Q: What does HSE06 ΔSCF on r2SCAN geometries give for a complex of a titanium-for-gallium substitution and a calcium-for-gallium substitution in β-Ga2O3 (charge 0, on the Ga site with 6 O at 1.94 to 2.07 Å, atom: Ca with 6 O at 2.15 to 2.35 Å, part of the defect) (remark: such values missed their lab check, which had only other elements)?
A: The Ca 2p XPS chemical shift vs. Ca on the Ga site (q = -1) is 0.59 eV.

Q: What does r2SCAN+rVV10 give for a single B adatom on Ta(110)?
A: The closest Ta separation at the diffusion saddle point (lowest-barrier hop) is 2.11 angstrom, the transition-state height above the clean surface's topmost atom, for the lowest-barrier hop is -0.26 angstrom, the q_Bader(TS), lowest-barrier hop is -1.43 e and the magnitude of the adatom's Hirshfeld magnetic moment (spin only) at the easiest hop's transition state is 0.00 μ_B.

Task: estimate the ωB97M-V//r2SCAN+rVV10 result for the etch step HBr(g) → Br (on 1 Hf) + H (on 1 O), with the surface's Hf-F and Hf-F formed, and O-Hf and Hf-F parted (HBr splitting its H-Br bond, starting over Hf and O) on fluorinated monoclinic HfO2(-111), with 18.3 F per nm² (1.31 nm² cell) (remark: not checked against measurements; a higher saddle may lie on the way; the saddle covers only a later part of the step; the saddle covers only part of the step; the surface is metastable, as it has a lower form).
Answer: activation energy of the reverse reaction 0.14 eV

Task: estimate the binary-encounter-Bethe (BEB) theory on G0W0 levels//ωB97X-D3(BJ) result for gaseous LaCl3(PH3) (name: trichloro(phosphine)lanthanum) (remark: not checked against measurements).
Answer: total electron-impact ionization cross section at 100 eV 19.9 Å², total electron-impact ionization cross section at 200 eV 15.0 Å², total electron-impact ionization cross section at 500 eV 8.48 Å² and total electron-impact ionization cross section at 1000 eV 5.05 Å²

Task: estimate the binary-encounter-Bethe (BEB) theory on Hartree-Fock orbitals with an ωB97M-V threshold result for gaseous Mg(EtCp)(NH2) (name: amido(ethylcyclopentadienyl)magnesium) (remark: not checked against measurements).
Answer: total electron-impact ionization cross section at 70 eV 21.0 Å², total electron-impact ionization cross section at 100 eV 20.3 Å², total electron-impact ionization cross section at 200 eV 16.0 Å², total electron-impact ionization cross section at 500 eV 9.29 Å² and total electron-impact ionization cross section at 1000 eV 5.61 Å²

Task: estimate the HSE06 on r2SCAN geometries result for an O atom (of a hydroxyl; neighbours Ga at 1.93 Å (which has 5 O), Zn at 2.02 Å (5 O), Zn at 2.14 Å (4 O); H at 0.983 Å; 0.98 Å from the defect) at interstitial H (charge +1; as a hydroxyl; nearest metals Zn at 2.3 Å, Ga at 2.6 Å, Ga at 2.6 Å, Zn at 2.6 Å and Zn at 2.7 Å) in amorphous Ga-Zn oxide (Ga:Zn = 1:1) (remark: such values missed their lab check; a learned potential made the glass).
Answer: ¹⁷O quadrupolar coupling constant C_Q -5.51 MHz and η (EFG) 0.47

Q: What does r2SCAN on HSE06 geometries give for a complex of copper in an interstitial position and a zirconium-for-silicon substitution in low quartz (SiO2) (charge +2, spin 1/2, about C1 symmetry)?
A: The spin population summed over all Cu atoms is 0.69 electrons, the spin population summed over all O atoms is 0.31 electrons, the spin population summed over all Si atoms is 0.00 electrons and the spin population summed over all Zr atoms is 0.00 electrons.

Q: What does r2SCAN give for a complex of a silicon antisite on the nitrogen site and a magnesium-for-silicon substitution in beta-Si3N4 (charge -1, C1 symmetry, local vibrational mode: the 2nd highest of 6, mostly of atoms other than the defect's Mg) (remark: the structure may be metastable in r2SCAN)?
A: The Δω_harm (¹⁴N → ¹⁵N at an N site 1.92 Å from the defect Mg) is -21.9 cm^-1.